| formula | symmetry | system | functional | result |
|---|---|---|---|---|
| beta-GaS | P63/mmc | N_S, optimal growth conditions for forming the defect | r2SCAN+rVV10 with HSE06 band edges | E_form (EF at midgap) 1.47 eV |
| monoclinic O4Y2Zn | C2/m | N_O, 4i, frac. coords. 0.25 0 0.37, growth conditions minimizing the defect's E_form | r2SCAN with HSE06 band edges | E_form (EF at midgap) 2.17 eV |
| natalyite (NaO6Si2V) | - | (100) slab, a half layer of NaV termination above O | r2SCAN+U | m_loc of the uppermost V sites 1.43 Bohr magnetons |
| RbZr2(PO4)3 | R-3c | Zr vacancy, in the growth that favours it most | r2SCAN with HSE06 band edges | charge-state +3 formation energy (EF at the VB maximum) 3.76 eV; charge-state 0 formation energy (EF at the VB maximum) 8.41 eV; charge-state -1 formation energy (EF at the VB maximum) 10.67 eV; charge-state -2 formation energy (EF at the VB maximum) 12.78 eV; charge-state -3 formation energy (EF at the VB maximum) 14.62 eV; charge-state -4 formation energy (EF at the VB maximum) 18.20 eV |